{"compound": "strontium indate", "space_group": "I4/mmm", "method": "PBEsol+D3(BJ)", "elastic Debye temperature [K]": 400.1}
{"compound": "Au2Ag3", "space_group": "P2/m", "method": "SevenNet-l3i5 (machine-learned potential)", "elastic Debye temperature [K]": 158.2}
{"compound": "OsSbP", "space_group": "Pmn21", "method": "DFT (PBEsol)", "elastic Debye temperature [K]": 418.8}
{"compound": "Ag2ZnS2", "space_group": "P21/c", "method": "DFT (PBEsol)", "elastic Debye temperature [K]": 156.3, "hole mass (harmonic mean over directions) [m_e]": 0.754}
{"compound": "Ge2HfSiO8", "space_group": "Pmmm", "system": "on the lattice of Ge2TiSiO8", "method": "r2SCAN meta-GGA", "elastic Debye temperature [K]": 657.4}
{"compound": "Ca3SeO6", "space_group": "R-3", "method": "r2SCAN meta-GGA", "elastic Debye temperature [K]": 551.4}
{"compound": "FeB-type HfSi", "space_group": "Pnma", "method": "DFT (PBEsol)", "elastic Debye temperature [K]": 405.7}
{"compound": "LuFeSi", "space_group": "Pnma", "method": "DFT (PBEsol)", "elastic Debye temperature [K]": 357.4}
{"compound": "CuGa2PSe2", "space_group": "I-4m2", "method": "DFT (PBEsol)", "elastic Debye temperature [K]": 317.6}
{"compound": "BaCaBiBr", "space_group": "R-3m", "system": "on the lattice of BaCaSbBr", "method": "DFT (PBEsol)", "elastic Debye temperature [K]": 159.8}
{"compound": "NaLi2AcSb2", "space_group": "P-3m1", "method": "DFT (PBEsol)", "elastic Debye temperature [K]": 266.6}
{"compound": "Ba4SbTe2I", "space_group": "I4/mmm", "method": "r2SCAN meta-GGA", "elastic Debye temperature [K]": 168.3}
{"compound": "CaGe2S3", "space_group": "P-3m1", "method": "HISS", "elastic Debye temperature [K]": 427.2}
{"compound": "In6N2P3Sb", "space_group": "Pm", "method": "PET-OMat-S (machine-learned potential)", "elastic Debye temperature [K]": 268.9}
{"compound": "YIrIn", "space_group": "C2/m", "method": "DFT (PBEsol)", "elastic Debye temperature [K]": 211.6}
{"compound": "HfWSi2C4", "space_group": "P3m1", "system": "P3m1 order with 30% unlike pairs", "method": "PET-OMAD-S (machine-learned potential)", "elastic Debye temperature [K]": 423.3}